When Ga at the Σ9 (221)[1-10] symmetric tilt grain boundary in bcc Mo (one solute atom per 0.89 nm²) is calculated with RPBE (remark: the same calculation in r2SCAN missed its lab check), the segregation energy from a substitutional site in bulk Mo (negative if bound) (most stable site) is -0.80 eV.